First-principles data

## elemental silicon, F$_\text{i}$–N$_\text{Si}$ pair, charge 0, C1 but nearly Cs symmetry
PBEsol at r2SCAN's lattice results
length of the F–Si bond at the defect center in a supercell of 64 lattice sites with single-k-point sampling: 1.639 Å
mean bond length d_N–Si from the defect N to its 3 nearest Si atoms (64-atom host supercell, 1×1×1 k-mesh): 1.834 Å

## 4H-carborundum, V$_\text{Si}$–F$_\text{C}$ pair, 4H polytype, charge -3, C1 symmetry
HSE06 at r2SCAN's lattice results
F-Si bond distance at the defect site: 1.616 Å

## amorphous SiO2 with 4.1 F per nm², surface F atom (bonded to Si, and to Hf of the adsorbate; 0.5 Å below the adsorbate-free surface's top heavy atom) beside intact adsorbed HfCl4, coverage 0.69 per nm²
r2SCAN+rVV10 results
remark: one small patch, and a learned potential made the glass; the surface is metastable, as it has a lower form
r(F-Si): 1.58 Å
surface–adsorbate F–Hf bond length: 2.71 Å

## Si$_{0.5}$Ge$_{0.5}$(100)-(2×1):H with one H per dimer atom, F atom (bonded to Si of the surface) of reacted XeF2 (split into Xe (with no bond to the surface), F (on Si) and F (on Ge)), coverage 0.82 per nm²
r2SCAN+rVV10 results
remark: one random arrangement of the alloy; other products may be lower
F(adsorbate)-Si(surface) bond distance: 1.61 Å
Δz above the uppermost heavy atom of the adsorbate-free surface: 1.2 Å